* monoclinic FeCo2NiB4 (Pm), +1% biaxial strain in the (010) plane: LDA strain-induced change in total energy 2.274 meV per atom, mean in-plane stress σ∥ (positive = tensile) 4.975 GPa
* rutile GeO2 (P42/mnm), +2% biaxial strain in the (001) plane, other dimensions held: revTPSS strain-induced change in total energy 1.331 meV per atom, mean in-plane stress σ∥ (positive = tensile) 8.688 GPa
* Sn2GeSi (Pmm2), -2.25% uniaxial strain along [100]: PBE strain-induced change in total energy 3.843 meV per atom, stress along the uniaxial loading direction (positive for tension) -1.762 GPa
* Mg2Zn3O5 (R3m), -0.8% biaxial strain in the (0001) plane: rigid-ion Morse (force field) strain-induced change in total energy 1.126 meV per atom, mean in-plane stress σ∥ (positive = tensile) -1.930 GPa
* BiSbTe3, two-dimensional structure, +1% biaxial strain in its plane: PBEsol+D3(BJ) strain-induced change in total energy 1.398 meV per atom, average in-plane stress σ2D (+ tensile, − compressive) 0.751 N/m
* HfZrNbN3 (P3m1), +4.5% uniaxial strain along [0001]: PW91 (remark: doubtful) strain-induced change in total energy 20.45 meV per atom
* tetragonal BaSrScNbO6 (P4/nmm), -2.4% uniaxial strain along [110]: PET-OMAD-S (machine-learned potential) strain-induced change in total energy 7.452 meV per atom, stress along the uniaxial loading direction (positive for tension) -7.613 GPa
* tetragonal CSi9 (I-4), +1.5% shear strain between [100] and [001]: Tersoff (force field) strain-induced change in total energy 0.975 meV per atom, stress in shear 1.203 GPa
* ZrTi3Si8 (Amm2), +1.5% uniaxial strain along [100]: PET-MAD-S 1.6 (machine-learned potential) strain-induced change in total energy 2.226 meV per atom, stress along the uniaxial loading direction (positive for tension) 3.226 GPa
* tetragonal Na2CaOF2 (P4/mmm), +1% uniaxial strain along [001]: revPBE+D3(BJ) strain-induced change in total energy 0.719 meV per atom, stress along the uniaxial loading direction (positive for tension) 1.328 GPa
* GeSSe, sheet, +1% biaxial strain in its plane: PBE strain-induced change in total energy 1.725 meV per atom, average in-plane stress σ2D (+ tensile, − compressive) 0.969 N/m
* tetragonal ordered HgSe0.5S0.5 (P-4m2), -3.6% biaxial strain in the (100) plane: rSCAN strain-induced change in total energy 17.02 meV per atom, mean in-plane stress σ∥ (positive = tensile) -2.658 GPa
* Sn2Ge2SeTe3, two-dimensional structure, -0.8% biaxial strain in its plane: rev-vdW-DF2 strain-induced change in total energy 0.991 meV per atom, average in-plane stress σ2D (+ tensile, − compressive) -0.857 N/m
* orthorhombic Si2GeO6 (C222), +2.25% biaxial strain in the (001) plane, other dimensions held: rigid-ion Morse (force field) strain-induced change in total energy 12.27 meV per atom, mean in-plane stress σ∥ (positive = tensile) 5.657 GPa
* monoclinic CuGaW2O8 (P2), +1.5% biaxial strain in the (100) plane: CHGNet 0.3.0 (machine-learned potential) strain-induced change in total energy 2.804 meV per atom, mean in-plane stress σ∥ (positive = tensile) 2.679 GPa
* monoclinic CoAl5 (P2/m), +1% biaxial strain in the (001) plane: PET-OMat-S (machine-learned potential) strain-induced change in total energy 1.123 meV per atom, mean in-plane stress σ∥ (positive = tensile) 1.191 GPa
* Pb4SnSe5 (I4/mmm), +1.6% uniaxial strain along [001], other dimensions held: PBE strain-induced change in total energy 2.523 meV per atom, stress along the uniaxial loading direction (positive for tension) 1.674 GPa
* WMoS2Te2, two-dimensional structure, +3% biaxial strain in its plane: PBEsol strain-induced change in total energy 21.55 meV per atom, average in-plane stress σ2D (+ tensile, − compressive) 3.521 N/m
* rocksalt TiC (Fm-3m), +2% uniaxial strain along [001]: MACE-MPA-0 (machine-learned potential) strain-induced change in total energy 6.684 meV per atom, stress along the uniaxial loading direction (positive for tension) 10.20 GPa
* cubic BaSnO3 (Pm-3m), +0.5% uniaxial strain along [001]: r2SCAN strain-induced change in total energy 0.203 meV per atom, stress along the uniaxial loading direction (positive for tension) 1.228 GPa
* tetragonal BaNi2As2 (I4/mmm), -2% uniaxial strain along [001]: MACE-MPA-0 (machine-learned potential) strain-induced change in total energy 1.093 meV per atom, stress along the uniaxial loading direction (positive for tension) -0.878 GPa
* monoclinic In3GaAl2Sb6 (Cm), -0.8% biaxial strain in the (100) plane: PET-OMAD-S+D3(BJ) (machine-learned potential) strain-induced change in total energy 1.142 meV per atom, mean in-plane stress σ∥ (positive = tensile) -0.763 GPa
* marcasite-type OsP2 (Pnnm), +1% uniaxial strain along [100]: MACE-MPA-0 (machine-learned potential) strain-induced change in total energy 1.330 meV per atom, stress along the uniaxial loading direction (positive for tension) 2.871 GPa
* tetragonal ordered Sc0.5Ga0.5N (P4/mmm), +1.5% biaxial strain in the (001) plane: PBEsol strain-induced change in total energy 5.107 meV per atom, mean in-plane stress σ∥ (positive = tensile) 5.358 GPa